Calculated properties

rev-vdW-DF2//r2SCAN+rVV10 predicts that the reaction C3H8(g) → CH(CH3)2* + H* (dissociative adsorption; CH(CH3)2 goes to the Ga adatom and H to the N rest atom) at an adatom and the nearest rest atom (bare Ga and bare N) on clean GaN(0001̄)-(2×2) with Ga adatoms (periodic surface cell, 1.05 nm²) (remark: not checked against measurements) has an adsorption energy before reaction (negative if bound) of -0.37 eV and a reaction energy ΔE, separated reactants → product of -2.37 eV.
HSE06-D3(BJ)//r2SCAN+rVV10 predicts that the etch step (*Ge)2GeCl2 + HCl(g) → (*Ge)GeCl3 + *GeH (HCl breaking the Ge-Ge back bond; once the site has reacted with 1 Cl2) on mono-Cl-terminated Ge(100)-(2×1) (one Cl bonded to each dimer atom) (1.28 nm^2 surface supercell) (remark: not checked against measurements; includes the strain of a crowded layer) has an adsorption energy before reaction (negative if bound) of -0.17 eV and a ΔE_rxn (separated reactants → product) of -0.51 eV.
ωB97M-V//r2SCAN+rVV10 with a CCSD(T) cluster correction predicts that the etch step (*O)SiF3 + HF(g) → *OH + SiF4(g) (HF breaking the last Si-O back bond, with a neighbouring group of the surface as the proton's relay; once the site has reacted with 1 HF) on amorphous SiO₂ with a surface OH concentration of 4.1 × 10¹⁴ cm⁻² (four-coordinate silicon site, initial bond distances 1.56, 1.57 and 1.57 Å to fluorine and 1.59 Å to oxygen, 1.45 nm² cell) (remark: not checked against measurements; one patch of a glass that a learned potential made; one site of one small amorphous model; the surface is metastable, as it has a lower form) has an adsorption energy before reaction (negative if bound) of -0.66 eV, a reaction energy from the separated reactants to the separated products of 0.03 eV and a ΔE from separated reactants to adsorbed products, prior to desorption of -0.29 eV.
HSE06-D3(BJ)//r2SCAN+rVV10 gives the reaction Si3H8(g) → Si3H7* + H* (dissociative adsorption) at two bonded surface atoms (bare Si and bare Si) on otherwise H-covered Si(110) (1.25 nm² cell) (remark: not checked against measurements) a reactant adsorption energy (negative if bound) of -0.83 eV and a product energy relative to the isolated reactants of -2.68 eV.
HSE06-D3(BJ)//r2SCAN+rVV10 predicts that the etch step (*N)2(*NH)Si(OH) + HCOOH(g) → (*N)(*NH)Si(OCHO)(OH) + *NH (HCOOH breaking the Si-N back bond (to *N)) on β-Si₃N₄(0001) surface with 6.0 NH₂ groups and 6.0 NH groups per nm² (supercell cross-section 1.50 nm²) (remark: not checked against measurements) has a reactant adsorption energy (negative if bound) of -0.69 eV, a ΔE (separated reactants → product) of 1.14 eV and a reaction energy at the most favourable site found (product relative to separated reactants) of 0.35 eV.
HSE06-D3(BJ)//r2SCAN+rVV10 gives the reaction PH3(g) → PH2* + H* (dissociative adsorption) at the two atoms of one dimer (bare Ge and bare Ge) on H/Si(001)-(2×1), H-covered everywhere but the reaction site (periodic surface cell, 2.36 nm²) (remark: not checked against measurements) an adsorption energy before reaction (negative if bound) of -1.10 eV and a reaction energy ΔE, separated reactants → product of -1.92 eV.
RPBE//r2SCAN+rVV10 gives the reaction Pt(MeCp)Me3 → C9H15Pt* + H* (dissociative adsorption) on clean Ru(0001) (periodic surface cell, 1.01 nm²) (remark: not checked against measurements) an adsorption energy before reaction (negative if bound) of 0.61 eV, a reaction energy ΔE, separated reactants → product of 0.19 eV and a reaction energy relative to the separated reactants, product at the best site found of 0.05 eV.
rev-vdW-DF2//r2SCAN+rVV10 predicts that the reaction Ga(CH3)3(g) → Ga(CH3)2* + CH3* (dissociative adsorption; Ga(CH3)2 goes to the As atom and CH3 to the Ga atom) at the two atoms of one dimer (bare Ga and bare As) on clean GaAs(001)-c(4×4)α (the dimer is the middle one of its block, 1.28 nm² cell) (remark: not checked against measurements) has an adsorption energy before reaction (negative if bound) of -0.47 eV and a reaction energy ΔE, separated reactants → product of -1.14 eV.